Computed values

HfN$_4$Sc$_3$ [Cmmm, orthorhombic] was studied in DFT-r2SCAN, where its single-crystal elastic constant C44 equals 183 GPa, its single-crystal elastic constant C55 equals 178 GPa and its single-crystal elastic constant C66 equals 182 GPa.